- Ir₃FeY₂ [P6₃/mmc, hexagonal], double counting: fixed, kelvin: 600: r²SCAN+DMFT at 600 K with a fixed double counting magnetic-ion contribution to the states at the poorer edge of the DMFT gap (0 if there is no gap or a wide band sets it) 0.00 %
- chalcopyrite CuBSe₂(102) surface: DFT-r2SCAN surface formation energy 0.38 J/m^2
- RuMoV₂ [Fm3̄m, cubic]: DFT-r2SCAN cell volume per atom 13.8 Å³/atom
- TaO(PO4) [Pnma], no spin: r²SCAN+U+rVV10 E_f -2.87 eV/atom
- alpha-Ga2O3 [R-3c]: DFT-HSE06 net magnetic moment μ 0.00 μB/atom
- Zn₂MgP₂ [P3̄m1, trigonal]: DFT-r2SCAN B0 80 GPa
- anti-Ruddlesden-Popper Ca₄Sb₂O: DFT-HSE06 theoretical minimum direct band gap 1.84 eV, theoretical SOC-corrected band gap 1.34 eV
- HgP [R-3m]: AFQMC on cohesion (against r²SCAN) AFQMC correction to the cohesive energy 0.11 eV/atom
- KPF6 [R-3]: DFT-r2SCAN net magnetic moment μ 0.00 μB/atom
- Ti4SiC2 [P63/mmc]: DFT-r2SCAN cell volume per atom 13.0 Å³/atom
- Cd₂BaP₂ [P3̄m1, trigonal]: diffusion Monte Carlo on cohesion (with LDA's fixed nodes) DMC cohesive energy 2.93 eV/atom
- CoBaO₂ [P3₁21, trigonal]: DFT-r2SCAN B0 91 GPa
- NiLa [Cmcm, orthorhombic]: DFT-r2SCAN theoretical Eg 0.00 eV; vs lab value: band gap 0 eV (a metal, no gap)
- Ni₄MgO₈ [R3̄m, rhombohedral]: r²SCAN+U spin-spiral stabilization energy relative to the most stable collinear configuration 0.4 meV per magnetic atom
- Hf3AlO [Cmcm]: DFT-r2SCAN density 11.66 g/cm3, formation energy ΔEcp relative to the most competing phases 54 meV atom⁻¹, atomisation energy per atom 6.41 eV/atom, N(EF) 0.47 per eV per atom
- Sr₂O₂F₂ [C2/m, monoclinic]: r²SCAN+rVV10 rigidity modulus 34 GPa, modulus of elasticity in tension 90 GPa
- Sb2(SO3)2(SO4) [C2/c], start: r²SCAN: GW (G0W0 from r²SCAN) theoretical Eg 6.40 eV
- VCa₂O₃ [P3̄m1, trigonal]: r²SCAN+U E_f -2.90 eV/atom
- Al5P3Se3 [Pmm2]: r²SCAN+rVV10 rigidity modulus 35 GPa, modulus of elasticity in tension 89 GPa
- niobium(II) oxide [Pm3̄m, cubic]: isotropic Eliashberg theory in r²SCAN superconducting critical temperature Tc (isotropic Migdal–Eliashberg, r2SCAN) 2.4 K; vs lab value: superconducting temperature 1.3 K (NaCl type)
- V₂Ca₃Si₄O₁₄ [C2/c, monoclinic]: r²SCAN+U rigidity modulus 41 GPa, modulus of elasticity in tension 109 GPa
- Zn₂AsI [I4̄2d, tetragonal]: the relaxation of a second structure type (r²SCAN) DFT band gap change on transformation to the α-NaFeO₂-type structure -1.81 eV, ΔV/V0 (original phase → α-NaFeO₂ type) -17.9 %
- Ga₂CoHf₆(213̄0) surface [P6̄2m, hexagonal]: DFT-r2SCAN surface formation energy 1.97 J/m^2
- Hg2Cd2ZnSe5 [C2]: GW (G0W0 from r²SCAN) theoretical Eg 0.95 eV